{"compound": "La16AgNi7O32", "space_group": "P-1", "method": "r²SCAN+U", "density [g/cm³]": 6.92}
{"compound": "VO2(IO3)", "space_group": "P2", "method": "r²SCAN+D4", "density [g/cm³]": 4.48, "energy above competing phases [meV/atom]": 23}
{"compound": "Ca4LaPd3", "space_group": "I4/mcm", "method": "DFT-r2SCAN", "density [g/cm³]": 4.81, "energy above competing phases [meV/atom]": 42, "cohesive energy [eV/atom]": 3.65, "states at Fermi level [per eV per atom]": 0.69}
{"compound": "ThCr2Si2-type BaZn2P2", "method": "DFT-r2SCAN", "density [g/cm³]": 5.15, "energy above competing phases [meV/atom]": 25, "cohesive energy [eV/atom]": 3.17}
{"compound": "Ba12Lu23AuO48", "space_group": "Pm", "system": "no spin", "method": "DFT-r2SCAN", "density [g/cm³]": 8.74, "cohesive energy [eV/atom]": 6.56}
{"compound": "Y5Al3C4", "space_group": "P4/mbm", "method": "DFT-r2SCAN", "density [g/cm³]": 4.56, "energy above competing phases [meV/atom]": 10, "cohesive energy [eV/atom]": 5.67, "states at Fermi level [per eV per atom]": 0.35}
{"compound": "Ni2Zr25Br48", "space_group": "R3m", "method": "r²SCAN+rVV10", "density [g/cm³]": 5.59, "energy above competing phases [meV/atom]": 71, "cohesive energy [eV/atom]": 4.47}
{"compound": "CsTa34S4", "space_group": "P4/mmm", "method": "DFT-r2SCAN", "density [g/cm³]": 14.29, "energy above competing phases [meV/atom]": 24, "cohesive energy [eV/atom]": 7.50, "states at Fermi level [per eV per atom]": 0.97}
{"compound": "NaCa5Nb6O19", "space_group": "Cmc21", "method": "DFT-r2SCAN", "density [g/cm³]": 4.63, "energy above competing phases [meV/atom]": 45, "cohesive energy [eV/atom]": 6.40, "states at Fermi level [per eV per atom]": 0.16}
{"compound": "Ti3Ni", "space_group": "P42/nbc", "method": "DFT-r2SCAN", "density [g/cm³]": 5.45, "energy above competing phases [meV/atom]": 39, "cohesive energy [eV/atom]": 4.85, "states at Fermi level [per eV per atom]": 0.92}
{"compound": "Cs4Zr9N12", "space_group": "P-3", "method": "r²SCAN+rVV10", "density [g/cm³]": 3.21, "energy above competing phases [meV/atom]": 149, "cohesive energy [eV/atom]": 6.01, "states at Fermi level [per eV per atom]": 0.43}
{"compound": "YFe2O5", "space_group": "P21/c", "method": "r²SCAN+U", "density [g/cm³]": 5.18}
{"compound": "KTa5Ru4Se2", "space_group": "P4/mmm", "method": "r²SCAN+rVV10", "density [g/cm³]": 12.15, "energy above competing phases [meV/atom]": 182, "cohesive energy [eV/atom]": 6.72, "states at Fermi level [per eV per atom]": 0.48}
{"compound": "Mg9Sb2AsN3", "space_group": "Cmmm", "method": "r²SCAN+rVV10", "density [g/cm³]": 4.06, "energy above competing phases [meV/atom]": 5, "cohesive energy [eV/atom]": 3.45}
{"compound": "Y3Ga2", "space_group": "P4/mbm", "method": "DFT-r2SCAN", "density [g/cm³]": 5.31, "energy above competing phases [meV/atom]": 30, "cohesive energy [eV/atom]": 4.23, "states at Fermi level [per eV per atom]": 0.77}
{"compound": "potassium cuprate(III) (KCuO2)", "space_group": "Pnma", "method": "r²SCAN+U", "density [g/cm³]": 3.19, "energy above competing phases [meV/atom]": 25}
{"compound": "Pd5Se4", "space_group": "I4/m", "method": "DFT (LDA)", "density [g/cm³]": 9.13, "energy above competing phases [meV/atom]": 80, "states at Fermi level [per eV per atom]": 0.60}
{"compound": "MgPt2Te2", "space_group": "R-3m", "method": "DFT-r2SCAN", "density [g/cm³]": 10.26, "energy above competing phases [meV/atom]": 192, "cohesive energy [eV/atom]": 3.97, "states at Fermi level [per eV per atom]": 0.33}
{"compound": "Li3CuMo2O8", "space_group": "R3", "method": "r²SCAN+U", "density [g/cm³]": 3.52, "energy above competing phases [meV/atom]": 21}
{"compound": "LuMn26Co27", "space_group": "Pm-3m", "method": "DFT-r2SCAN", "density [g/cm³]": 8.42, "energy above competing phases [meV/atom]": 89, "cohesive energy [eV/atom]": 4.10, "states at Fermi level [per eV per atom]": 0.76}
{"compound": "Na2SrO2", "space_group": "P-3m1", "method": "DFT-r2SCAN", "density [g/cm³]": 3.67, "energy above competing phases [meV/atom]": 16, "cohesive energy [eV/atom]": 3.92}
{"compound": "Mg3AsN", "space_group": "Imma", "method": "DFT-r2SCAN", "density [g/cm³]": 3.61, "energy above competing phases [meV/atom]": -35, "cohesive energy [eV/atom]": 3.45}
{"compound": "Sm3Sc(HO2)(SeO4)4(OH)3·4H2O", "space_group": "P1", "method": "r²SCAN+rVV10", "density [g/cm³]": 4.16, "energy above competing phases [meV/atom]": 26}
{"compound": "La16TbIr15O48", "space_group": "P1", "method": "r²SCANh", "density [g/cm³]": 9.76, "energy above competing phases [meV/atom]": 66}